First-principles data

DFT (r2SCAN) run on excess nitrogen atom in a-Al60Ti40, in one cell, at the most stable site, with nearby atoms Ti 1.98, Ti 2.00, Al 2.10, Ti 2.10, Ti 2.15, Ti 2.18 Å away, without zero-point energy (remark: not checked against measurements; a learned potential made the glass) finished: solution energy per atom at the energetically most favourable site, relative to N2(g) = -3.07 eV